Calculated properties

formula; symmetry; case; method; result
Sc8As3Se4; C2/m; Ga substituting for As (site 2 of 2), 1 in 6; PBEsol; density of states within about 0.4 eV of the Fermi level 0.462 states/eV per atom
Al10As8BiP; P-4; -; PET-OMat-S+D3(BJ) (machine-learned potential); "shear modulus (Hill average) 38.92 GPa; Young's modulus (Hill average) 98.64 GPa; highest zone-centre vibration of the computed cell 402.2 cm⁻¹; energy of mixing from Al5As4Bi and Al5As4P in the I-4 structure 9.123 meV/atom; Poisson's ratio (Hill average) 0.267; longitudinal speed of sound in a polycrystal 5.566 km/s"
CrPtNi3; C2/m; -; PBEsol; density of states within about 0.2 eV of the Fermi level 1.495 states/eV per atom
Be2Zn3SSe4; Cm; -; DD-r2SCANH; "calculated widest gap near the Fermi level 3.824 eV; calculated gap between filled and empty levels 3.824 eV"